Simulation summary

ordered Mg0.5Hg0.5S(010) surface in Pmc2_1, 14.0 Å thin film by r2SCAN+rVV10 -> ionization potential 6.46 eV
Cd5SSe3Te in R3m, (11-20) surface, 6.5 Å film by DFT-PBEsol -> ionization potential 5.57 eV
ordered In0.6Al0.4Sb(100) surface in Imm2, 4.5 Å thin film by HSEsol -> ionization potential 5.38 eV
RaCa2Sb2(11-20) surface in P-3m1, 10.3 Å thin film by DFT-r2SCAN -> ionization potential 3.85 eV
ordered Mg0.2Zn0.8O(010) surface in Immm, 8.5 Å thin film by DFT-PBEsol -> ionization potential 5.06 eV
CaSn2Te3, (001) film, about 13 Å thick ({110} on the underlying cubic axes) by HISS -> ionization potential 5.11 eV
In2Ga3PSb4(11-20) surface in R3m, 6.5 Å thin film by DFT-HSE06 -> ionization potential 5.12 eV
Sr2LuBiO6(010) surface in P2_1/c, 11.9 Å thin film by DFT-HSE06 -> ionization potential 6.48 eV
YInSnBr6(11-20) surface in P312, 14.8 Å thin film by DFT-HSE06 -> ionization potential 6.43 eV
Ca2ZnO3(110) surface in Cmc2_1, 11.2 Å thin film by DFT-HSE06 (remark: doubtful: the cells may differ in a second way, such as a distortion that only some of them made, so their differences needn't come from the stated change) -> ionization potential 4.39 eV
PdN2O6, neutral O vacancy (site 1 of 3) in a sheet, 36-atom supercell by DFT-r2SCAN (remark: doubtful) -> ionization potential 7.34 eV
InAl3P4 in Cm, (010) surface, 9.8 Å film by DFT-HSE06 -> ionization potential 6.08 eV